DFT results

When Ac3ScTe6 [R-3c] is calculated with r2SCAN+D4, the density is 7.18 g cm⁻³ and the formation energy ΔE$_{cp}$ relative to the most competing phases is 70 meV per atom.
When BaCdSn [P6$_3$/mmc] is calculated with DFT-r2SCAN, the heat of formation is -0.67 eV atom⁻¹.
When LaVRu4Ge3 [I4mm] is calculated with DFT-r2SCAN, the total magnetic moment per atom is 0.00 μ_B/atom.
We ran DFT-r2SCAN on SrCaZnN$_2$ [I4mm] and found that its total magnetic moment per atom is 0.00 μ_B/atom.
We ran r2SCANh on Cu$_2$GaTe$_2$I [I$\bar{4}$m2] and found that its heat of formation is -0.36 eV atom⁻¹.
We ran PBEsol, quasi-harmonic to first order on EuRhH$_3$ [Pm$\bar{3}$m] and found that its mean linear thermal expansivity at 300 K calculated with the PBEsol functional is 8.8 ×10⁻⁶ K⁻¹, its PBEsol mean coefficient of linear thermal expansion (CLTE) between 300 and 1000 K is 12.7 ×10⁻⁶ K⁻¹ and its GGA-PBEsol mean Grüneisen coefficient at 300 K is 1.22.
We ran r2SCAN+rVV10 on PbScO2F [Cmcm] and found that its total magnetic moment per atom is 0.00 μ_B/atom.
When MgTi3Ni2B4 [Pmmm] is calculated with DFT-PBE, the total magnetic moment per atom is 0.00 μ_B/atom.
When AlB2-type ThAl$_2$ is calculated with DFT-r2SCAN, the total magnetic moment per atom is 0.00 μ_B/atom.
We ran PBEsol, harmonic on TaIrBe [P$\bar{6}$2m] and found that its lowest zone-centre optic phonon wavenumber calculated with PBEsol (negative when imaginary) is 97 1/cm, its highest zone-centre vibrational frequency in PBEsol neglecting LO–TO splitting is 637 1/cm, its lowest phonon frequency at cell-doubling q-points (PBEsol, negative if imaginary) is -85 1/cm, its most negative imaginary-mode wavenumber calculated with the PBEsol functional (0 if none) is -85 1/cm and its PBEsol highest phonon frequency ω$_{max}$ is 648 1/cm.
When Pd5CdAs [P4/mmm] is calculated with DFT-r2SCAN, the density is 10.57 g cm⁻³, the formation energy ΔE$_{cp}$ relative to the most competing phases is -47 meV per atom, the crystal binding energy relative to isolated atoms is 3.91 eV atom⁻¹ and the N(E$_F$) is 0.29 per eV per atom.
When MoBe2C2 [P63/mmc] is calculated with DFT-PBE, the rigidity modulus is 233 GPa and the modulus of elasticity in tension is 542 GPa.
We ran DFT-r2SCAN on Ba2Rh3PtP4 [C222] and found that its heat of formation is -1.02 eV atom⁻¹.
We ran DFT-r2SCAN on HgMnF$_4$ [I4$_1$md] and found that its mean atomic volume is 14.7 Å3/atom.
When MgBeGa2Te5 [P1] is calculated with DFT-r2SCAN, the density is 4.95 g cm⁻³, the formation energy ΔE$_{cp}$ relative to the most competing phases is 27 meV per atom and the crystal binding energy relative to isolated atoms is 3.05 eV atom⁻¹.
When K$_2$CuBr$_2$Cl$_2$ [Cmmm] is calculated with r2SCAN+rVV10, the maximum local moment m$_{max}$ is 0.51 Bohr magnetons, the magnetic polarization J is 0.00 T and the energy change from FM to the most stable non-FM ordering is -17 meV per magnetic atom.